First-principles data

## Pb<sub>3</sub>S<sub>2</sub>Se (P31m, no. 157)
PET-OMat-S (machine-learned potential) results
cell volume per atom: 34.5 Å3/atom

## Nb2CAs MAX phase (P63/mmc), +0.75% biaxial strain in the (0001) plane
DFT (PBEsol) results
cell volume per atom: 14.1 Å3/atom